Computed values

crystal  case  functional  remark  initial-state In 1s core-level binding energy shift relative to the In average in the defect-free film [eV]  initial-state In 1s core-level binding energy shift relative to the same atom in the defect-free structure [eV]
amorphous In<sub>2</sub>O<sub>3</sub>  In atom (bonded to 6 O; to 5 O without the defect; 3.51 Å from the defect) at an O vacancy holding one H (charge +1; as H on metal; the missing O was bonded to 3 In; nearest metals In at 2.1 Å, In at 2.2 Å, In at 2.3 Å, In at 3.1 Å and In at 3.2 Å)  r²SCAN  not checked against measurements; a learned potential made the glass; without the cell's charged background, about 0.2 eV higher per unit of positive charge; with the core hole its sign may differ  -0.51  -0.26
amorphous oxide of In and Ga in the atomic ratio 2:1  In atom (bonded to 6 O; 3.89 Å from the defect) at an O vacancy holding one H (charge +1; as H on metal; the missing O was bonded to 2 In and 2 Ga; nearest metals Ga at 2.0 Å, In at 2.0 Å, In at 2.2 Å, Ga at 2.5 Å and Ga at 3.7 Å)  r²SCAN  not checked against measurements; a learned potential made the glass; without the cell's charged background, about 0.2 eV higher per unit of positive charge; with the core hole its sign may differ  0.02  0.01